Relaxed structures from a DFT study of N on Si's site at the 90° Shockley partial in Si (Fd-3m)

They can include metastable forms and reference structures, such as a clean host or a free molecule. Learned potentials proposed many of the starting structures, and made any amorphous part.

The defect in the dipole's cell (NSi575, net moment 1 μB), relaxed in r2SCAN:
576
Lattice="18.8433 -18.9121 -0.0004 21.0148 18.9121 -0.0003 0 0 15.3992" pbc="T T T"
Si 23.085 -12.985 0.046
Si 18.672 -12.199 0.042
Si 25.257 -12.149 0.039
Si 11.931 -9.849 0.033
Si 18.643 -9.838 -0.002
Si 14.169 -9.047 0
Si 9.706 -5.786 0.047
Si 30.72 5.792 0.044
Si 26.256 9.056 -0.001
Si 21.786 9.852 -0.002
Si 28.495 9.857 0.032
Si 15.168 12.162 0.041
Si 21.751 12.212 0.046
Si 21.007 -16.147 0.106
Si 16.551 -15.349 0.097
Si 16.455 -12.989 0.05
Si 7.475 -6.655 0.053
Si 9.695 -3.369 0.068
Si 31.754 -2.899 0.129
Si 5.061 -2.745 0.113
Si 35.353 2.753 0.112
Si 8.647 2.908 0.131
Si 30.73 3.374 0.064
Si 4.34 3.574 0.104
Si 32.949 6.663 0.051
Si 17.332 13.006 0.059
Si 23.967 12.999 0.052
Si 17.171 15.354 0.15
Si 23.863 15.36 0.099
Si 19.365 16.157 0.132
Si 37.933 -0.392 0.202
Si 2.477 0.406 0.199
Si 4.735 -0.388 0.265
Si 35.676 0.396 0.266
Si 31.337 -0.615 0.506
Si 9.088 0.628 0.534
Si 29.065 -0.582 1.378
Si 11.36 0.634 1.422
Si 28.607 -2.828 1.64
Si 15.745 -0.391 1.687
Si 22.417 -0.385 1.74
Si 18.008 0.396 1.746
Si 24.679 0.404 1.675
Si 26.435 -3.573 1.788
Si 13.15 -3.47 1.822
Si 19.91 -3.539 1.819
Si 15.452 -2.738 1.814
Si 22.15 -2.734 1.804
Si 18.286 2.745 1.811
Si 24.974 2.749 1.808
Si 11.775 2.917 1.784
Si 27.276 3.474 1.813
Si 13.989 3.606 1.8
Si 20.523 3.551 1.819
Si 14.049 5.947 1.846
Si 15.293 -9.841 1.929
Si 21.957 -9.835 1.92
Si 28.523 -9.769 1.875
Si 17.525 -9.054 1.917
Si 24.155 -9.022 1.91
Si 17.561 -6.69 1.872
Si 24.183 -6.68 1.868
Si 13.086 -5.852 1.878
Si 19.795 -5.898 1.862
Si 26.391 -5.904 1.853
Si 20.631 5.91 1.864
Si 27.339 5.857 1.874
Si 16.258 6.707 1.867
Si 22.865 6.701 1.871
Si 9.688 6.822 1.867
Si 16.28 9.05 1.914
Si 22.898 9.064 1.918
Si 25.13 9.847 1.929
Si 11.869 9.925 1.925
Si 18.476 9.855 1.921
Si 17.695 -16.14 2.029
Si 19.892 -15.344 2.022
Si 13.085 -13.027 1.982
Si 19.789 -12.988 1.973
Si 15.313 -12.214 1.968
Si 21.988 -12.189 1.965
Si 10.814 -9.026 1.959
Si 10.828 -6.619 1.96
Si 30.689 -6.631 1.962
Si 32.917 -5.999 1.97
Si 6.317 -5.885 1.984
Si 6.241 -3.511 2.023
Si 8.464 -2.645 2.03
Si 31.946 2.628 2.035
Si 5.441 2.778 2.04
Si 34.168 3.508 2.023
Si 7.568 3.675 2.043
Si 7.512 6.01 1.971
Si 29.596 6.625 1.956
Si 29.61 9.032 1.958
Si 18.436 12.209 1.972
Si 25.105 12.219 1.97
Si 20.634 13.005 1.977
Si 20.521 15.361 2.027
Si 22.72 16.156 2.03
Si 32.707 -3.694 2.098
Si 34.863 -2.775 2.096
Si 1.406 -0.394 2.118
Si 39.01 0.411 2.117
Si 34.601 -0.418 2.215
Si 5.804 0.429 2.213
Si 8.085 -0.305 2.392
Si 32.321 0.277 2.39
Si 12.373 -0.299 3.417
Si 28.051 0.295 3.393
Si 25.756 -0.398 3.573
Si 14.668 0.412 3.586
Si 16.557 -3.536 3.745
Si 23.219 -3.527 3.735
Si 18.821 -2.749 3.74
Si 25.446 -2.743 3.71
Si 12.025 -2.642 3.739
Si 19.085 -0.398 3.676
Si 21.341 0.409 3.672
Si 28.397 2.638 3.732
Si 14.995 2.757 3.716
Si 21.61 2.761 3.739
Si 17.22 3.541 3.739
Si 23.872 3.547 3.739
Si 10.773 3.766 3.735
Si 18.639 -9.839 3.847
Si 25.274 -9.762 3.838
Si 14.168 -9.049 3.85
Si 20.855 -9.045 3.836
Si 27.484 -8.95 3.798
Si 14.199 -6.666 3.807
Si 20.888 -6.687 3.791
Si 27.521 -6.595 3.79
Si 16.454 -5.9 3.792
Si 23.103 -5.883 3.781
Si 17.324 5.898 3.785
Si 23.971 5.91 3.79
Si 10.779 6.072 3.775
Si 19.538 6.701 3.794
Si 26.227 6.672 3.804
Si 12.994 6.759 3.771
Si 12.995 9.082 3.799
Si 19.57 9.059 3.84
Si 26.256 9.055 3.849
Si 15.198 9.838 3.845
Si 21.785 9.853 3.848
Si 16.552 -15.35 3.944
Si 16.454 -12.99 3.899
Si 23.102 -12.963 3.895
Si 18.67 -12.2 3.891
Si 25.279 -12.111 3.887
Si 11.929 -9.852 3.883
Si 7.474 -6.655 3.903
Si 9.705 -5.786 3.897
Si 29.711 -5.698 3.927
Si 9.694 -3.368 3.918
Si 30.721 3.371 3.913
Si 30.716 5.789 3.893
Si 32.946 6.659 3.901
Si 28.494 9.857 3.882
Si 15.163 12.17 3.903
Si 21.751 12.213 3.894
Si 17.335 12.999 3.903
Si 23.967 13.001 3.901
Si 23.863 15.361 3.946
Si 21.015 -16.138 3.955
Si 5.061 -2.745 3.961
Si 37.936 -0.392 4.046
Si 2.481 0.412 4.047
Si 35.356 2.751 3.957
Si 8.647 2.905 3.979
Si 4.349 3.589 3.953
Si 17.218 15.35 3.957
Si 19.397 16.162 3.953
Si 31.479 -3.11 4.053
Si 4.737 -0.387 4.113
Si 35.676 0.395 4.112
N 29.887 -3.936 4.245
Si 31.291 -0.744 4.339
Si 9.088 0.625 4.383
Si 29.054 -0.748 5.194
Si 11.359 0.635 5.272
Si 28.855 -3.105 5.458
Si 15.744 -0.391 5.536
Si 24.681 0.402 5.523
Si 26.555 -3.629 5.571
Si 22.418 -0.385 5.59
Si 18.008 0.397 5.595
Si 11.775 2.917 5.633
Si 13.988 3.607 5.649
Si 28.527 -9.781 5.718
Si 30.748 -6.774 5.737
Si 17.56 -6.69 5.723
Si 24.158 -6.698 5.712
Si 13.085 -5.852 5.728
Si 19.795 -5.899 5.712
Si 26.362 -5.942 5.696
Si 13.149 -3.47 5.671
Si 19.91 -3.54 5.669
Si 15.451 -2.737 5.663
Si 22.15 -2.734 5.652
Si 18.286 2.746 5.66
Si 24.973 2.747 5.657
Si 27.274 3.472 5.66
Si 20.522 3.551 5.668
Si 14.049 5.948 5.692
Si 20.63 5.911 5.713
Si 27.34 5.855 5.723
Si 16.259 6.705 5.716
Si 22.864 6.701 5.72
Si 9.686 6.813 5.709
Si 11.906 9.822 5.723
Si 13.084 -13.032 5.83
Si 19.787 -12.991 5.821
Si 15.312 -12.216 5.817
Si 21.985 -12.195 5.813
Si 15.292 -9.843 5.779
Si 21.951 -9.843 5.764
Si 17.525 -9.055 5.766
Si 10.814 -9.026 5.808
Si 24.147 -9.036 5.755
Si 10.827 -6.62 5.81
Si 6.317 -5.885 5.833
Si 7.51 6.004 5.817
Si 29.596 6.623 5.806
Si 16.281 9.047 5.762
Si 29.61 9.031 5.808
Si 22.897 9.065 5.767
Si 25.13 9.848 5.778
Si 18.477 9.855 5.77
Si 18.439 12.209 5.82
Si 25.105 12.22 5.819
Si 20.636 13.005 5.825
Si 17.693 -16.142 5.876
Si 19.891 -15.347 5.871
Si 32.932 -5.994 5.852
Si 32.829 -3.667 5.887
Si 6.24 -3.511 5.873
Si 34.958 -2.766 5.881
Si 8.463 -2.645 5.88
Si 31.95 2.61 5.855
Si 5.439 2.776 5.888
Si 34.168 3.502 5.865
Si 7.567 3.671 5.89
Si 20.519 15.361 5.871
Si 22.719 16.155 5.877
Si 1.406 -0.395 5.964
Si 39.009 0.41 5.964
Si 34.599 -0.423 6.054
Si 5.803 0.427 6.062
Si 8.084 -0.306 6.242
Si 32.296 0.246 6.193
Si 28.061 0.237 7.215
Si 12.373 -0.299 7.267
Si 25.764 -0.411 7.414
Si 14.667 0.413 7.436
Si 25.518 -2.757 7.501
Si 19.085 -0.397 7.526
Si 21.341 0.41 7.521
Si 27.426 -9.046 7.647
Si 20.89 -6.685 7.641
Si 27.437 -6.728 7.626
Si 16.453 -5.898 7.642
Si 23.107 -5.883 7.63
Si 29.662 -3.76 7.574
Si 16.555 -3.534 7.595
Si 23.266 -3.53 7.551
Si 18.82 -2.749 7.587
Si 12.024 -2.642 7.589
Si 28.409 2.604 7.55
Si 14.995 2.757 7.566
Si 21.608 2.761 7.589
Si 17.22 3.541 7.589
Si 23.871 3.547 7.588
Si 10.772 3.767 7.584
Si 17.323 5.897 7.635
Si 23.97 5.911 7.639
Si 10.779 6.074 7.623
Si 19.538 6.701 7.643
Si 26.226 6.674 7.65
Si 12.998 6.751 7.625
Si 16.455 -12.99 7.748
Si 23.083 -12.988 7.745
Si 18.671 -12.2 7.739
Si 25.256 -12.153 7.737
Si 11.929 -9.853 7.731
Si 18.642 -9.839 7.695
Si 25.229 -9.82 7.687
Si 14.168 -9.049 7.699
Si 20.859 -9.044 7.684
Si 14.198 -6.666 7.657
Si 29.661 -6.062 7.658
Si 9.704 -5.786 7.747
Si 30.731 3.352 7.747
Si 30.719 5.777 7.736
Si 32.947 6.656 7.748
Si 13.003 9.072 7.652
Si 19.57 9.059 7.69
Si 26.254 9.056 7.698
Si 15.205 9.828 7.698
Si 21.785 9.853 7.697
Si 28.494 9.857 7.731
Si 21.751 12.214 7.743
Si 23.966 13.001 7.75
Si 21.005 -16.149 7.804
Si 16.551 -15.35 7.792
Si 7.473 -6.655 7.753
Si 9.692 -3.369 7.769
Si 31.787 -2.911 7.848
Si 5.06 -2.746 7.81
Si 35.354 2.752 7.805
Si 8.646 2.905 7.828
Si 4.338 3.571 7.803
Si 15.184 12.157 7.761
Si 17.348 13.001 7.757
Si 17.222 15.352 7.802
Si 23.862 15.361 7.795
Si 19.401 16.161 7.803
Si 37.933 -0.394 7.892
Si 2.476 0.405 7.897
Si 4.735 -0.389 7.962
Si 35.672 0.396 7.954
Si 31.333 -0.63 8.225
Si 9.087 0.625 8.233
Si 29.064 -0.629 9.105
Si 11.358 0.635 9.122
Si 15.742 -0.387 9.388
Si 22.424 -0.386 9.435
Si 18.008 0.397 9.445
Si 24.686 0.397 9.366
Si 26.375 -5.925 9.542
Si 26.441 -3.589 9.482
Si 13.149 -3.469 9.521
Si 19.926 -3.539 9.504
Si 28.649 -2.904 9.457
Si 15.451 -2.735 9.514
Si 22.175 -2.737 9.477
Si 18.284 2.746 9.511
Si 24.979 2.742 9.5
Si 11.774 2.918 9.483
Si 27.284 3.458 9.489
Si 13.989 3.604 9.502
Si 20.521 3.552 9.519
Si 14.051 5.942 9.547
Si 15.296 -9.837 9.628
Si 21.948 -9.842 9.616
Si 28.522 -9.796 9.57
Si 17.529 -9.051 9.615
Si 24.144 -9.035 9.606
Si 30.745 -6.796 9.593
Si 17.563 -6.687 9.571
Si 24.169 -6.692 9.561
Si 13.086 -5.852 9.578
Si 19.798 -5.897 9.56
Si 27.343 5.846 9.56
Si 20.629 5.912 9.564
Si 29.599 6.618 9.649
Si 16.26 6.701 9.568
Si 22.862 6.702 9.57
Si 9.685 6.801 9.563
Si 16.284 9.043 9.617
Si 22.896 9.066 9.617
Si 11.907 9.804 9.582
Si 25.128 9.85 9.627
Si 18.478 9.854 9.622
Si 17.691 -16.142 9.726
Si 19.889 -15.348 9.721
Si 13.091 -13.019 9.68
Si 19.785 -12.992 9.671
Si 15.318 -12.209 9.667
Si 21.983 -12.196 9.663
Si 10.814 -9.027 9.657
Si 10.827 -6.62 9.659
Si 32.923 -5.989 9.684
Si 6.316 -5.885 9.684
Si 6.236 -3.511 9.725
Si 34.989 -2.762 9.748
Si 8.46 -2.646 9.731
Si 31.959 2.652 9.718
Si 5.436 2.771 9.739
Si 34.179 3.52 9.717
Si 7.565 3.664 9.742
Si 7.507 5.995 9.669
Si 29.611 9.027 9.654
Si 18.445 12.208 9.674
Si 25.103 12.221 9.669
Si 20.64 13.004 9.678
Si 20.522 15.36 9.723
Si 22.72 16.153 9.728
Si 32.867 -3.659 9.76
Si 1.403 -0.399 9.814
Si 39.007 0.409 9.811
Si 34.618 -0.415 9.91
Si 5.801 0.424 9.913
Si 8.083 -0.306 10.092
Si 32.339 0.316 10.076
Si 12.373 -0.297 11.118
Si 28.047 0.318 11.091
Si 25.756 -0.394 11.273
Si 14.666 0.417 11.29
Si 29.657 -3.749 11.398
Si 16.563 -3.535 11.439
Si 23.206 -3.527 11.425
Si 18.832 -2.749 11.429
Si 25.424 -2.736 11.394
Si 12.025 -2.641 11.438
Si 19.088 -0.398 11.373
Si 21.344 0.408 11.367
Si 28.399 2.657 11.421
Si 14.992 2.764 11.424
Si 21.612 2.759 11.435
Si 17.219 3.54 11.441
Si 23.875 3.546 11.432
Si 10.772 3.764 11.436
Si 18.64 -9.839 11.546
Si 25.227 -9.821 11.537
Si 14.171 -9.046 11.549
Si 20.855 -9.045 11.535
Si 27.423 -9.046 11.496
Si 14.201 -6.664 11.507
Si 20.889 -6.687 11.491
Si 27.428 -6.727 11.475
Si 29.646 -6.051 11.495
Si 16.457 -5.898 11.491
Si 23.104 -5.883 11.48
Si 17.322 5.895 11.489
Si 23.972 5.909 11.485
Si 10.778 6.068 11.478
Si 12.998 6.744 11.481
Si 19.537 6.701 11.496
Si 26.228 6.671 11.491
Si 13.003 9.062 11.51
Si 19.568 9.061 11.544
Si 26.256 9.054 11.542
Si 15.201 9.831 11.546
Si 21.783 9.853 11.55
Si 16.553 -15.349 11.644
Si 16.456 -12.988 11.599
Si 23.082 -12.989 11.595
Si 18.671 -12.2 11.59
Si 25.254 -12.155 11.587
Si 11.932 -9.849 11.582
Si 7.474 -6.656 11.601
Si 9.705 -5.786 11.596
Si 9.693 -3.368 11.618
Si 30.73 3.377 11.607
Si 30.719 5.793 11.591
Si 32.95 6.663 11.599
Si 28.495 9.854 11.579
Si 15.173 12.164 11.6
Si 21.751 12.214 11.597
Si 17.343 13.001 11.605
Si 23.966 13 11.603
Si 21.003 -16.151 11.655
Si 31.777 -2.891 11.685
Si 5.053 -2.747 11.664
Si 37.942 -0.393 11.746
Si 2.472 0.403 11.748
Si 35.357 2.757 11.657
Si 8.646 2.902 11.679
Si 4.337 3.57 11.654
Si 17.241 15.353 11.665
Si 23.852 15.36 11.652
Si 19.414 16.161 11.662
Si 4.732 -0.39 11.814
Si 35.686 0.401 11.809
Si 31.336 -0.609 12.067
Si 9.088 0.623 12.084
Si 29.065 -0.609 12.944
Si 11.359 0.635 12.974
Si 15.746 -0.391 13.235
Si 24.679 0.41 13.222
Si 26.432 -3.582 13.327
Si 28.638 -2.888 13.272
Si 22.142 -2.731 13.348
Si 22.417 -0.382 13.289
Si 18.01 0.395 13.294
Si 11.774 2.919 13.337
Si 28.52 -9.789 13.421
Si 30.736 -6.779 13.437
Si 17.565 -6.688 13.423
Si 24.168 -6.689 13.412
Si 13.086 -5.851 13.427
Si 19.8 -5.897 13.413
Si 26.373 -5.919 13.392
Si 13.153 -3.47 13.369
Si 19.907 -3.538 13.366
Si 15.457 -2.737 13.36
Si 18.288 2.744 13.36
Si 24.974 2.754 13.354
Si 20.525 3.549 13.367
Si 27.272 3.493 13.35
Si 13.985 3.617 13.361
Si 20.632 5.909 13.412
Si 27.337 5.869 13.416
Si 14.042 5.962 13.415
Si 16.257 6.704 13.419
Si 22.866 6.699 13.419
Si 9.684 6.807 13.414
Si 11.902 9.82 13.431
Si 13.092 -13.018 13.531
Si 19.785 -12.991 13.522
Si 15.319 -12.208 13.518
Si 21.983 -12.195 13.514
Si 15.297 -9.836 13.479
Si 21.949 -9.84 13.466
Si 17.529 -9.051 13.467
Si 10.815 -9.025 13.508
Si 24.144 -9.032 13.456
Si 10.828 -6.619 13.509
Si 32.917 -5.984 13.525
Si 6.317 -5.886 13.533
Si 7.507 5.998 13.519
Si 29.598 6.626 13.505
Si 16.278 9.045 13.466
Si 29.611 9.032 13.507
Si 22.898 9.063 13.467
Si 25.131 9.844 13.476
Si 18.472 9.857 13.476
Si 18.436 12.212 13.526
Si 25.105 12.217 13.52
Si 20.633 13.005 13.53
Si 17.69 -16.142 13.579
Si 19.888 -15.347 13.572
Si 32.852 -3.654 13.6
Si 6.239 -3.512 13.573
Si 34.977 -2.761 13.598
Si 8.462 -2.645 13.58
Si 31.959 2.656 13.572
Si 5.437 2.773 13.589
Si 34.18 3.522 13.57
Si 7.565 3.666 13.592
Si 20.504 15.36 13.593
Si 22.708 16.152 13.591
Si 1.402 -0.398 13.669
Si 39.008 0.409 13.668
Si 34.62 -0.414 13.757
Si 5.801 0.425 13.762
Si 8.083 -0.306 13.943
Si 32.343 0.319 13.925
Si 28.047 0.344 14.926
Si 12.375 -0.3 14.967
Si 25.761 -0.385 15.121
Si 14.669 0.411 15.136
Si 29.631 -3.73 15.215
Si 25.437 -2.726 15.245
Si 19.085 -0.398 15.226
Si 21.34 0.41 15.222
Si 27.424 -9.034 15.347
Si 20.895 -6.685 15.344
Si 27.431 -6.714 15.327
Si 29.644 -6.025 15.347
Si 16.455 -5.899 15.341
Si 23.111 -5.878 15.334
Si 16.556 -3.535 15.294
Si 23.212 -3.523 15.277
Si 18.82 -2.749 15.289
Si 12.027 -2.643 15.287
Si 28.398 2.675 15.266
Si 14.997 2.755 15.268
Si 21.61 2.76 15.289
Si 17.221 3.54 15.289
Si 23.872 3.548 15.289
Si 10.773 3.772 15.288
Si 17.324 5.897 15.337
Si 23.972 5.911 15.339
Si 10.777 6.079 15.331
Si 19.539 6.7 15.343
Si 12.984 6.79 15.348
Si 25.229 -9.814 15.387
Si 20.86 -9.043 15.388
Si 14.199 -6.665 15.356
Si 26.227 6.674 15.352
Si 12.975 9.126 15.393
Si 19.571 9.059 15.39
Si 15.194 9.835 15.395
